DFT results

The point defect $\mathrm{Ca_{Hf}}$ in monoclinic hafnia in P2$_1$/c (net spin 1 μB at charge -1 and 0 μB at charge -2) was studied in HISS (remark: one charge is never the lowest (negative U)), where its ΔQ in the one-dimensional configuration coordinate diagram (-1/-2) equals 3.22 amu^½ Å and its max. atomic displacement, -1/-2 equals 0.17 Å.
Within r2SCAN meta-GGA, the point defect $\mathrm{Sn_{Al}}$ in monoclinic Al$_7$BN$_8$ in Cm (an ordered alloy, on the 4b site with 4 N neighbours at a mean 1.90 Å) is found to have a number of unpaired electrons (q = +1) of 0.0, a number of unpaired electrons (q = 0) of 1, a number of unpaired electrons (q = -1) of 0.0 and a μ_Sn in the PAW sphere at defect charge state q = 0 of 0.14 Bohr magnetons.
Pd in the symmetric tilt Σ3(111)/[1$\bar{1}$0] GB of fcc Cu (substituting for Cu 2.1 Å from the boundary plane, one solute atom per 0.66 nm²) was studied in r2SCAN meta-GGA (remark: this method missed its lab check), where its segregation energy ΔE$_{seg}$ from a bulk Cu substitutional site (negative if bound) equals 0.02 eV.
Within LAK + Boltzmann transport with a constant mean free path, tetragonal molybdenum arsenide Mo$_5$As$_4$ in I4/m (r2SCAN structure) (remark: not checked against measurements) is found to have a transverse ordinary magnetoresistance Δρ/ρ$_0$ (three-axis mean, B × mean free path = 100 T·nm) of 1.2 %, a transverse ordinary magnetoresistance Δρ/ρ$_0$ (three-axis mean, B × mean free path = 1000 T·nm) of 29 %, an orbital magnetoresistance with field parallel to current (average of three axes, B times mean free path = 100 T nm) of 0.69 % and an orbital magnetoresistance with field parallel to current (average of three axes, B times mean free path = 1000 T nm) of 21 %.
Within r2SCAN meta-GGA, cubic cobalt disilicide in Fm$\bar{3}$m (fluorite-type structure, in tension along [210], other stresses relaxed) (remark: past the first instability in r2SCAN) is found to have a volume change at 12.5% tensile strain of 4.6 %, a volume change at 15% tensile strain of 5.7 %, a volume change at 17.5% tensile strain of 6.7 %, a volume change at 20% tensile strain of 8.0 %, a volume change at 22.5% tensile strain of 9.4 % and a volume change at 25% tensile strain of 10.7 %.
Within r²SCAN-D4//ωB97X-D3(BJ), the gas-phase dissociative ionization e⁻ + Zn(OH)(dmap) → Zn(OH) + dmap⁺ (rearranged) + 2 e⁻ (dmap: 1-dimethylamino-2-propoxo) (remark: not checked against measurements) is found to have a reaction threshold energy from thermochemistry at 0 K of 9.03 eV.
gaseous NbCl4F in the saturated vapor over solid Nb4Cl16F4 (molecular crystal, space group P-1, 1 formula unit per primitive cell) was studied in r²SCAN+rVV10//rev-vdW-DF2 (remark: the same calculation in rev-vdW-DF2 missed its lab check on differences between like compounds; melting and decomposition are ignored), where its mol. frac. at temp. where VP is 1 Torr equals 1.
Within r²SCAN+rVV10, I_ad on free-standing ML 2H-WSe$_2$ (remark: such values missed their lab check) is found to have a donor level (1+/0) above E$_v$ of -0.37 eV, a donor level (1+/0) below E$_c$ of 2.07 eV, a (+1/0) charge transition level relative to the vacuum level of -5.71 eV, an acceptor level (0/1-) above E$_v$ of 0.90 eV, an acceptor level (0/1-) below E$_c$ of 0.81 eV and a (0/-1) charge transition level relative to the vacuum level of -4.45 eV.